First-principles data

formula & theory & remark & formation energy (against Ru(s), CH4(g), H2O(g) and H2(g)) [eV] \\
\hline
RuO(EtCp) adsorbed on Ru(10-15) & rev-vdW-DF2 & this method missed its lab check & 4.37 \\